Calculated properties

amorphous InGaZnO4 cooled from the melt at 270 K/ps, O atom (bonded to 1 In, 1 Ga and 2 Zn at 1.84 to 2.18 Å), no defects, quench #4 | r²SCAN (remark: such values missed their lab check; a learned potential made the glass; the sign means little, as η is near 1) | ¹⁷O NMR quadrupolar coupling parameter C_Q 2.52 MHz | η (EFG) 0.91
β-phase Si3N4 (0001) surface with areal densities of 6.0 NH2/nm² and 6.0 NH/nm², band of the Si-C stretch of CH3 bonded to Si (mixed with the rock of CH3 bonded to Si; bend of NH bonded to two Si; one mode per cell) at the reacting site after the step N-H* + SiMe3Cl → N-SiMe3* + HCl, slab model with a cell area of 1.5 nm² | rev-vdW-DF2 (remark: the product may have lower forms) | average interatomic distance in the bonds that stretch 1.884 angstrom
α-cristobalite SiO2(101) with 4.9 single silanols per nm², reaction Mo(CO)6 → Mo(CO)5* + CO (neutral ligand's displacement), 1.63 nm² cell | ωB97M-V//r2SCAN+rVV10 (remark: not checked against measurements) | pre-reaction adsorption energy, negative when bound -0.57 eV | E(separated products) − E(separated reactants) 0.31 eV | energy of the adsorbed products relative to the separated reactants, before desorption 0.11 eV | product desorption energy 0.20 eV
GaAs, substitutional F impurity at the As site (F_As), ground-state configuration in each charge state | HSE06 | thermodynamic transition level ε(+2/0) relative to the valence band maximum at a hydrostatic volumetric strain of -1.5% 0.492 eV | thermodynamic transition level ε(+2/0) relative to the valence band maximum at a hydrostatic volumetric strain of +1.5% 0.641 eV | defect level (+2/0) above Ev with -2% biaxial strain in the (001) plane, in the energetically preferred orientation 0.267 eV | defect level (+2/0) above Ev with +2% biaxial strain in the (001) plane, in the energetically preferred orientation 0.501 eV | (+2/0) charge transition level above the VBM at -1% strain under uniaxial stress along [110], most favorable defect orientation 0.464 eV | (+2/0) charge transition level above the VBM at +1% strain under uniaxial stress along [110], most favorable defect orientation 0.557 eV
Ti(NH3)F* dissociation into TiF* and NH3* on the N/Ti-terminated TiN(100) surface | rev-vdW-DF2 (remark: this method puts whole depositions too far uphill) | ΔE of reaction with adsorbates at infinite separation 0.33 eV
Si–H bond cleavage in the silicon cluster model SiH2(SiH3)-H by OH⁻ in aqueous solution, 3 additional explicit water molecules, 1 M etchant, associative mechanism | ωB97M-V/C-PCM//B3LYP-D4 (remark: this method missed its lab check; the change with temperature is unreliable) | common logarithm of the transition-state theory (TST) rate per bond per second in 1 molar etchant at 80 °C 2.1
cation–anion codoped Pca2₁ HfO2 (Sc on 3.12% of cation sites, F on 1.56% of anion sites), zero pressure, one Hf31ScO63F SQS | HSE06 | tr(ε^S)/3 (static, relative) 20.5 | low-frequency dielectric constant along [100], the long axis, at constant strain 18.2 | clamped static relative permittivity along b 22.1 | static dielectric constant parallel to the polarization axis c at constant strain 21.3
beta-Ga2O3, O vacancy neighboring an O vacancy (V_O–V_O), first O site 3-coordinate by Ga, mean 1.91 Å, second O site 4-coordinate by Ga, mean 2.01 Å, spin-only moments 1 μB (charge +3) and 0 μB (charge +2), charge +2 in a higher-lying local minimum | HISS (remark: one charge is never the lowest (negative U); the pair isn't bound at some charges; such barriers missed their lab check, and real ones can be far lower) | classical electron trapping barrier from configuration-coordinate potential energy curves, defect charge +3 before capture 0.75 eV | Marcus barrier for conduction-band electron capture by the +3 charge state 0.33 eV
gas-phase dissociative ionization e⁻ + SiCl4(NHMe2) → SiCl3(NHMe2) + Cl⁺ + 2 e⁻ | PBE0-D3(BJ)//ωB97X-D3(BJ) (remark: not checked against measurements) | thermodynamic energy threshold E_thr at 0 K 17.06 eV
tetragonal (P42/nmc) Hf0.5Zr0.5O2 with Al on 6.25% of the cation sites and W on 3.12% of the cation sites, stress-free, one quasi-random Zr15Hf14Al2WO64 cell | PBEsol (remark: the same calculation in r2SCAN+rVV10 missed its lab check; the tetragonal cell is distorted, and is tetragonal only on average; the cell is held, and may deform if free) | tr(ε^S)/3 (static, relative) 55.5 | smallest principal static relative permittivity, strain-clamped 20.1 | ε2^S (static, ε1^S ≤ ε2^S ≤ ε3^S, principal values) 55.1 | highest principal static k value at fixed strain 91.3
adsorbed O2 on Al/Sc-terminated Al3Sc(111) | detailed balance with unit sticking on RPBE//rev-vdW-DF2 (remark: the same calculation in rev-vdW-DF2 missed its lab check on binding energies; some starts fell apart, so it may be short-lived) | lg(k_des/s⁻¹) at T = 200 °C -13.8 | lg(k_des/s⁻¹) at T = 300 °C -8.5 | lg(k_des/s⁻¹) at T = 400 °C -4.9
clean (001) surface of C54-type TiSi2, MoO2Br2 adsorbed, 1.57 nm² periodic slab model | RPBE//r2SCAN+rVV10 (remark: not checked against measurements; includes a rearrangement of the surface; the slab has a lower form) | molecular adsorption energy, E(surface + molecule) − E(surface) − E(molecule) -3.72 eV
polar orthorhombic HfO2 with Ce substituting for 6.25% of the cations, (001) film, +3% biaxial strain, one Hf30Ce2O64 SQS | PBEsol (remark: not checked against measurements) | lattice constant a 5.405 angstrom | lattice parameter b 5.197 angstrom | lattice constant c 4.985 angstrom
HfO2 (Pbcn, SG 60) with magnesium at 3.12% of cation sites, charge neutrality being kept by oxygen vacancies at 1.56% of oxygen sites, -1% biaxial strain relative to the polar phase's (001) plane, lowest-energy orientation for this phase, one Hf31MgO63 SQS cell | PBEsol (remark: not checked against measurements) | calculated electronic band gap (counting any defect levels) 4.04 eV
gas-phase reaction Rh(C2H4)2Cp → Rh(C2H4)Cp + C2H4 | ωB97M(2)//PBE0-D3(BJ) (remark: not checked against measurements) | reaction enthalpy at 298 K 181.3 kJ/mol
F(O) substitutional point defect at the 180° domain wall with (100) wall plane in FE orthorhombic Pca2_1 Hf0.5Zr0.5O2, with the tetragonal pattern reversed and the polar layers in register, cations ordered in planes that alternate along c, charge +1, defect at (0.25, 0.75, 0.25) of the non-polar parent's cell, 3-fold O site, one defect per 51 Å² of wall | PBEsol on r2SCAN+rVV10 geometries (remark: not checked against measurements; uncorrected for its images' field, which can attract the wall) | trapping energy of the defect at the domain wall, positive if attractive 0.273 eV | absolute difference in defect energy between the two domains 0.005 eV